Simulation summary

Ag2VO2(AsO4) (P-1), As vacancy; HSE (remark: further charges may be stable); E(2−/4−) - E_VBM: 2.00 eV; E_CBM - E(2−/4−): 0.91 eV
alpha-quartz SiO2 (P3_221, #154), Al_Si-Na_i; PBE0; E(+/0) - E_VBM: 0.83 eV
Ca2Ge7O16 (P-4b2, #117), Sb_Ge, 8i site at (0.07, 0.19, 0.49); r2SCAN with HSE06 band edges (remark: further charges may be stable); E(+/−) - E_VBM: 3.73 eV; E_CBM - E(+/−): 1.33 eV
Ag2HgSnSeS3 (Cm, #8), Vac_S, on the 4b lattice site at 0.36, 0.26, 0.24; r2SCAN+rVV10 with HSE06 band edges (remark: further charges may be stable); E(2+/0) - E_VBM: 0.23 eV; E_CBM - E(2+/0): 0.57 eV